{"compound": "(CO)_Se in free-standing monolayer InSe", "method": "r2SCAN+rVV10 + SOC", "remark": "the same atoms are lower as another defect; such values missed their lab check", "(-/2-) charge transition level above the VBM [eV]": 2.50, "(-/2-) charge transition level below the CBM [eV]": -0.45, "charge-state transition energy E(-1/-2) on the absolute vacuum scale [eV]": -3.74}
{"compound": "4H-SiC", "space_group": "P63mc", "system": "Pb on C's site, on the 2b site with 4 Si neighbours at a mean 1.88 Å", "method": "hybrid DFT (HSE06)", "remark": "spin-orbit coupling matters here, and is left out; a charge may not be stable; the host's gap may be too narrow", "(3+/2+) charge transition level above the VBM [eV]": 0.25, "(3+/2+) charge transition level below the CBM [eV]": 2.89}
{"compound": "Hf1 O2", "space_group": "Pca21", "system": "defect pair of an interstitial H atom and F substituting for O, lowest-energy structure taken separately for each charge", "method": "hybrid DFT (HSE06)", "remark": "not checked against measurements", "(0/2-) charge transition level above the VBM [eV]": 5.35, "linear pressure coefficient of ε(0/-2) − E_VBM [meV/GPa]": 13, "pressure dependence of the (0/-2) level depth below E_C, d(E_C − E_T)/dP [meV/GPa]": -5}
{"compound": "Ge substitutional at the Se site of freestanding single-layer 2H-WSe2", "method": "dielectric-dependent range-separated hybrid r2SCAN", "remark": "such values missed their lab check", "(-/2-) charge transition level above the VBM [eV]": 2.42, "(-/2-) charge transition level below the CBM [eV]": 0.16, "charge-state transition energy E(-1/-2) on the absolute vacuum scale [eV]": -3.35}
{"compound": "Mo adatom on free-standing monolayer 2H-MoSe2", "method": "hybrid DFT (HSE06)", "remark": "the same atoms are lower as another defect; such values missed their lab check", "(+/0) charge transition level above the VBM [eV]": 1.13, "(+/0) charge transition level below the CBM [eV]": 0.85, "charge-state transition energy E(+1/0) on the absolute vacuum scale [eV]": -4.59}
{"compound": "diamond-cubic Ge", "space_group": "Fd-3m", "system": "Mn on Ge's site", "method": "DD-RSH-CAM", "remark": "an unsure finite-size correction; not converged with the cell's size; spin-orbit coupling matters here, and is left out; less sure for a partly filled d or f shell; this method missed its lab check", "(0/-) charge transition level above the VBM [eV]": 0.07, "(0/-) charge transition level below the CBM [eV]": 0.64, "experiment": "Ge (Fd-3m): defect level above the valence band = 0.16 eV (for Mn, acceptor, deep level), defect level below the conduction band = 0.37 eV (for Mn, acceptor, Hall and photoconductivity)"}
{"compound": "interstitial O in amorphous Ga-Zn oxide (Ga:Zn = 1:1)", "system": "at a site where it rests at charge 0 as a peroxide ion, with O bonded to Zn at 2.02 Å, Ga at 2.04 Å, Zn at 2.25 Å, and O bonded to Zn at 1.99 Å, Zn at 2.02 Å", "method": "DFT (r2SCAN)", "remark": "a learned potential made the glass; not checked against measurements, and a related check on crystals missed; one site in one model", "(0/2-) charge transition level above the VBM [eV]": 0.70}
{"compound": "CuAu-I ordered InGaAs2", "space_group": "P-4m2", "system": "As-on-In antisite, ordered alloy, ground-state structure in each charge state", "method": "DFT (r2SCAN)", "remark": "not checked against measurements", "(2+/+) charge transition level above the VBM [eV]": 0.12, "linear pressure coefficient of ε(+2/+1) − E_VBM [meV/GPa]": 4, "pressure dependence of the (+2/+1) level depth below E_C, d(E_C − E_T)/dP [meV/GPa]": 92}
{"compound": "O4 Si1 Zr1", "space_group": "I41/amd", "system": "Bi substituting for Zr", "method": "G0W0@r2SCAN + r2SCAN relaxation energies", "remark": "spin-orbit coupling matters here, and is left out; the host's gap may be too narrow; not converged with the cell's size; not checked against measurements", "(+/0) charge transition level above the VBM [eV]": 1.93, "(0/-) charge transition level above the VBM [eV]": 2.10}
{"compound": "CaF2", "space_group": "Fm-3m", "system": "B on Ca's site", "method": "r2SCAN with HSE06 band edges", "remark": "an unsure finite-size correction; the host's gap may be too narrow; this method missed its lab check", "(2-/3-) charge transition level above the VBM [eV]": 9.12, "(2-/3-) charge transition level below the CBM [eV]": 0.33}
{"compound": "Cl adatom on freestanding monolayer 1T-SnS2", "method": "r2SCAN+rVV10 + SOC", "remark": "one charge is never the lowest in HSE06 (negative U); such values missed their lab check", "(+/0) charge transition level above the VBM [eV]": 1.25, "(+/0) charge transition level below the CBM [eV]": 0.70, "charge-state transition energy E(+1/0) on the absolute vacuum scale [eV]": -5.86, "(0/-) charge transition level above the VBM [eV]": 1.39, "(0/-) charge transition level below the CBM [eV]": 0.57, "charge-state transition energy E(0/-1) on the absolute vacuum scale [eV]": -5.72}
{"compound": "cubic In2O3", "system": "Ni substituting for In, In site, CN = 6 (O), d_avg = 2.18 Å, M = 1 μB (q = 0), 2 μB (q = -1)", "method": "HISS", "remark": "this method missed its lab check", "(0/-) charge transition level above the VBM [eV]": 1.52, "(0/-) charge transition level below the CBM [eV]": 2.02}
{"compound": "Ir interstitial in a-HfO2", "system": "averaged over cells with only the lowest-energy site of each counted", "method": "DFT (r2SCAN)", "remark": "not checked against measurements; a learned potential made the glass", "(3+/+) charge transition level above the VBM [eV]": 1.62, "(+/-) charge transition level above the VBM [eV]": 2.82}
{"compound": "α-quartz GeO2", "space_group": "P3121", "system": "interstitial F atom", "method": "hybrid DFT (HSE06)", "remark": "a lower state may be missing; the host's gap may be too narrow; this method missed its lab check", "(+/0) charge transition level above the VBM [eV]": 1.93, "(+/0) charge transition level below the CBM [eV]": 3.92, "(0/-) charge transition level above the VBM [eV]": 2.18, "(0/-) charge transition level below the CBM [eV]": 3.66}
{"compound": "cubic Y2O3", "system": "W substituting for Y, at the 8a Wyckoff position with 6 O nearest neighbours, average distance 2.28 Å", "method": "hybrid DFT (HSE06)", "remark": "spin-orbit coupling matters here, and is left out; less sure for a partly filled d or f shell; a charge may not be stable; the carriers may be the host's own; the host's gap may be too narrow", "(0/-) charge transition level above the VBM [eV]": 5.55, "(0/-) charge transition level below the CBM [eV]": 0.11}
{"compound": "beta-Ga2O3", "space_group": "C2/m", "system": "Cu on Ga's site, on the Ga site with 6 O neighbours at a mean 2.00 Å, net spin 2 μB at charge 0 and 1 μB at charge -1", "method": "DD-r2SCAN", "(0/-) charge transition level above the VBM [eV]": 2.66, "(0/-) charge transition level below the CBM [eV]": 2.88}
{"compound": "h-BN", "space_group": "P63/mmc", "system": "Pt on B's site", "method": "DD-RSH-CAM", "remark": "spin-orbit coupling matters here, and is left out; less sure for a partly filled d or f shell", "(2-/3-) charge transition level above the VBM [eV]": 5.99, "(2-/3-) charge transition level below the CBM [eV]": 0.74}
{"compound": "Ge monovacancy in free-standing puckered GeSe monolayer", "method": "rev-vdW-DF2", "remark": "an unsure charge correction; such values missed their lab check", "(0/2-) charge transition level above the VBM [eV]": 0.57, "(0/2-) charge transition level below the CBM [eV]": 0.62, "charge-state transition energy E(0/-2) on the absolute vacuum scale [eV]": -4.15}
{"compound": "bromellite (BeO)", "system": "interstitial P atom", "method": "r2SCAN with HSE06 band edges", "remark": "a lower state may be missing; the host's gap may be too narrow", "(+/0) charge transition level above the VBM [eV]": 4.28, "(+/0) charge transition level below the CBM [eV]": 5.29, "(0/-) charge transition level above the VBM [eV]": 5.79, "(0/-) charge transition level below the CBM [eV]": 3.77}
{"compound": "Zn interstitial in a-SiO2", "system": "averaged over cells with only the lowest-energy site of each counted", "method": "HSE06 on r2SCAN geometries", "remark": "not checked against measurements; a learned potential made the glass", "(2+/0) charge transition level above the VBM [eV]": 3.22}
{"compound": "alpha-GeTe", "space_group": "R3m", "system": "Rh on Ge's site", "method": "DD-RSH-CAM", "remark": "spin-orbit coupling matters here, and is left out; less sure for a partly filled d or f shell; this method missed its lab check", "(2-/3-) charge transition level above the VBM [eV]": 0.23, "(2-/3-) charge transition level below the CBM [eV]": 0.31}
{"compound": "zinc-blende BP", "space_group": "F-43m", "system": "Ni on B's site", "method": "hybrid DFT (HSE06)", "remark": "less sure for a partly filled d or f shell; this method missed its lab check", "(+/0) charge transition level above the VBM [eV]": 0.33, "(+/0) charge transition level below the CBM [eV]": 1.63, "(0/-) charge transition level above the VBM [eV]": 1.12, "(0/-) charge transition level below the CBM [eV]": 0.84}
{"compound": "wurtzite CdSe", "space_group": "P63mc", "system": "Al on Cd's site", "method": "r2SCAN+rVV10 with HSE06 band edges + a hydrogenic model with r2SCAN's band mass", "remark": "spin-orbit coupling matters here, and is left out; this method missed its lab check", "(+/0) charge transition level above the VBM [eV]": 1.57, "(+/0) charge transition level below the CBM [eV]": 0.02}
{"compound": "zincblende GaP", "system": "defect pair of a Ga monovacancy and O substituting for P, lowest-energy structure taken separately for each charge", "method": "DD-r2SCAN", "remark": "not checked against measurements", "(-/2-) charge transition level above the VBM [eV]": 0.88, "linear pressure coefficient of ε(-1/-2) − E_VBM [meV/GPa]": -11, "pressure dependence of the (-1/-2) level depth below E_C, d(E_C − E_T)/dP [meV/GPa]": -7}